amorphous-phase InGaZnO4, In atom (neighbours O at 2.10, 2.15, 2.17, 2.25, 2.27 and 2.54 Å; nearest metal Ga at 3.00 Å; 3.88 Å from the defect) at an O vacancy holding one H (charge 0; as H on metal; the missing O was bonded to 1 In, 1 Ga and 1 Zn; nearest metals Ga at 1.8 Å, Zn at 2.1 Å, In at 2.5 Å, Zn at 2.7 Å and Zn at 3.2 Å)
functional: LAK on r2SCAN geometries
remark: not checked against measurements; a learned potential made the glass; it may ionize in a larger cell; the isotropic part lacks core polarization; this form is never the stable one in HSE06
¹¹⁵In hyperfine tensor average (A_xx + A_yy + A_zz)/3: 178 MHz
smallest-magnitude principal value of the ¹¹⁵In hyperfine tensor: 174 MHz
¹¹⁵In hyperfine coupling tensor principal component (intermediate in magnitude): 175 MHz
strongest principal hyperfine coupling to the indium-115 nucleus: 186 MHz